Simulation summary

| Formula | Case | Method | Remark | Lowest principal static k-value | Second-largest eigenvalue of the total (electronic + ionic) dielectric tensor | Static relative permittivity εr (maximum principal value) |
|---|---|---|---|---|---|---|
| anatase TiO2 with 5 Sn for Ti in 8 formula units | one quasi-random cell, stress-free, space group P2, the ideal anatase cell's axes a ≤ b, single domain at 0 K and fixed strain | LDA | the same calculation in r2SCAN+rVV10 missed its lab check | 11.6 | 15.1 | 16.7 |
| TiO₂:Al (rutile, 2 Al_Ti + 1 V_O in 8 f.u.) | lowest-energy configuration found, (101) film under -1% biaxial strain, space group P1, ideal rutile axes, single domain, 0 K, constant strain | LDA | the same calculation in r2SCAN+rVV10 missed its lab check; undoped rutile TiO2 comes out much too soft | 27.2 | 37.6 | 63.5 |
| Be-substituted rocksalt MgO (4 Be_Mg per 16-f.u. cell) | one quasi-random cell, (111) film at +2% biaxial strain, space group P1, pseudocubic axes a ≤ b ≤ c, single domain at 0 K and fixed strain | LDA | the same calculation in r2SCAN+rVV10 missed its lab check; for one orientation of the dopants; r2SCAN+rVV10 misses the rise in permittivity seen in real (Be,Mg)O films | 9.24 | 9.62 | 11.7 |
| Sn-doped SrTiO₃ perovskite (5 Sn replacing Ti per 8 f.u.) | single-domain crystal at 0 K modeled by one zero-stress SQS, strain held fixed, space group P1, pseudocubic lattice constants a ≤ b ≤ c | r2SCAN+rVV10 with PBEsol's Born charges and ε∞ | this method missed its lab check; the cell is polar, so this may be a frozen ferroelectric's response; its symmetry isn't settled; omits the quantum motion that keeps real SrTiO3 non-polar | 25.1 | 34.9 | 37.9 |